DFT results

1. SrF$_2$ [Fm$\bar{3}$m, cubic], fluorite structure, uniaxial tension along [110], all other stress components relaxed: r2SCAN (remark: past the first instability in r2SCAN) transverse strain ε_[001] under an applied tensile strain of 15% -2.0 %, transverse strain ε_[001] under an applied tensile strain of 17.5% -2.1 %, transverse strain ε_[001] under an applied tensile strain of 20% -2.1 %, transverse strain ε_[001] under an applied tensile strain of 22.5% -2.1 %, transverse strain ε_[001] under an applied tensile strain of 25% -2.0 %, transverse strain ε_[001] under an applied tensile strain of 27.5% -1.9 %
2. Cu [Fm-3m], ordered alloy with Ga on 1 of 16 Cu sites, neutral Cu15Ga cell of symmetry Im-3m, in tension along [110], other stresses relaxed: r2SCAN transverse strain ε_[001] under an applied tensile strain of 8.1% -8.1 %, transverse strain ε_[001] under an applied tensile strain of 8.8% -8.9 %, transverse strain ε_[001] under an applied tensile strain of 10% -10.6 %
3. Ru [P63/mmc], ordered alloy with Te on 1 of 16 Ru sites, neutral Ru15Te cell of symmetry P-6m2, in tension along [0001], other stresses relaxed: r2SCAN (remark: run without spin, though a magnetic state lies lower at the highest stress) transverse strain ε$_⊥$ orthogonal to [2$\bar{1}$$\bar{1}$0] and the load under an applied tensile strain of 11.2% -2.0 %, transverse strain ε$_⊥$ orthogonal to [2$\bar{1}$$\bar{1}$0] and the load under an applied tensile strain of 12.5% -2.3 %, transverse strain ε$_⊥$ orthogonal to [2$\bar{1}$$\bar{1}$0] and the load under an applied tensile strain of 15% -2.7 %
4. SiO$_2$ [P4$_1$2$_1$2, tetragonal], low-cristobalite structure, pulled along [110], all other stress components zero: r2SCAN (remark: past the first instability in r2SCAN) transverse strain ε_[001] under an applied tensile strain of 7.5% 1.7 %, transverse strain ε_[001] under an applied tensile strain of 10% 2.5 %, transverse strain ε_[001] under an applied tensile strain of 12.5% 3.3 %, transverse strain ε_[001] under an applied tensile strain of 13.1% 3.5 %, transverse strain ε_[001] under an applied tensile strain of 13.8% 3.7 %, transverse strain ε_[001] under an applied tensile strain of 14.4% 3.6 %
5. W [Im$\bar{3}$m, cubic], ordered substitutional alloy with Si occupying 1/16 of the W sites, neutral W$_{15}$Si supercell, space group Pm-3m, uniaxial tension along [100], transverse stresses relaxed: r2SCAN transverse strain ε$_⊥$ orthogonal to [010] and the load under an applied tensile strain of 14% -4.4 %, transverse strain ε$_⊥$ orthogonal to [010] and the load under an applied tensile strain of 15% -4.8 %, transverse strain ε$_⊥$ orthogonal to [010] and the load under an applied tensile strain of 16.2% -5.3 %, transverse strain ε$_⊥$ orthogonal to [010] and the load under an applied tensile strain of 17.5% -5.8 %
6. HfB2 [P6/mmm], AlB2-type structure, in tension along [10-10], other stresses relaxed: r2SCAN transverse strain ε$_⊥$ orthogonal to [$\bar{1}$2$\bar{1}$0] and the load under an applied tensile strain of 1% -0.3 %, transverse strain ε$_⊥$ orthogonal to [$\bar{1}$2$\bar{1}$0] and the load under an applied tensile strain of 2.5% -0.6 %, transverse strain ε$_⊥$ orthogonal to [$\bar{1}$2$\bar{1}$0] and the load under an applied tensile strain of 5% -1.2 %, transverse strain ε$_⊥$ orthogonal to [$\bar{1}$2$\bar{1}$0] and the load under an applied tensile strain of 7.5% -2.0 %, transverse strain ε$_⊥$ orthogonal to [$\bar{1}$2$\bar{1}$0] and the load under an applied tensile strain of 10% -2.8 %, transverse strain ε$_⊥$ orthogonal to [$\bar{1}$2$\bar{1}$0] and the load under an applied tensile strain of 11.3% -3.2 %
7. AlCo [Pm$\bar{3}$m, cubic], under uniaxial tension along [211], all other stress components relaxed: r2SCAN (remark: run without spin, though a magnetic state lies lower at the highest stress) transverse strain ε$_⊥$ orthogonal to [01$\bar{1}$] and the load under an applied tensile strain of 1% -0.2 %, transverse strain ε$_⊥$ orthogonal to [01$\bar{1}$] and the load under an applied tensile strain of 2.5% -0.3 %, transverse strain ε$_⊥$ orthogonal to [01$\bar{1}$] and the load under an applied tensile strain of 5% -0.6 %, transverse strain ε$_⊥$ orthogonal to [01$\bar{1}$] and the load under an applied tensile strain of 7.5% -0.8 %, transverse strain ε$_⊥$ orthogonal to [01$\bar{1}$] and the load under an applied tensile strain of 10% -0.9 %, transverse strain ε$_⊥$ orthogonal to [01$\bar{1}$] and the load under an applied tensile strain of 12.5% -1.0 %
8. ZrN [Fm-3m], in compression along [100], other stresses relaxed: r2SCAN transverse strain perpendicular to the loading direction and to [010] at 12% compressive strain 2.7 %
9. AlNi [Pm$\bar{3}$m, cubic], under uniaxial tension along [210], all other stress components relaxed: r2SCAN transverse strain ε$_⊥$ orthogonal to [001] and the load under an applied tensile strain of 15% -3.5 %, transverse strain ε$_⊥$ orthogonal to [001] and the load under an applied tensile strain of 17.5% -4.1 %, transverse strain ε$_⊥$ orthogonal to [001] and the load under an applied tensile strain of 20% -4.8 %, transverse strain ε$_⊥$ orthogonal to [001] and the load under an applied tensile strain of 22.5% -5.4 %, transverse strain ε$_⊥$ orthogonal to [001] and the load under an applied tensile strain of 25% -6.0 %, transverse strain ε$_⊥$ orthogonal to [001] and the load under an applied tensile strain of 27.5% -6.6 %